{"formula": "orthorhombic HfAlGe", "sg": "#63", "case": "+1.5% biaxial strain in the (001) plane, other dimensions held", "xc": "LDA (VWN)", "density of states N(E) averaged over approximately EF ± 0.2 eV [states/eV per atom]": 0.433}
{"formula": "C7H6N2", "sg": "P21", "xc": "HSE06+D3", "shortest bond length from N to its first coordination sphere [Å]": 1.025, "maximum distance from N to its first-shell neighbors [Å]": 1.346}